Computed values

Q: What does PBE+D3 give for trigonal AsGaInN in P3m1, trigonal (remark: doubtful: it includes the strain energy of another functional's geometry)?
A: The enthalpy of formation is 0.18 eV atom⁻¹.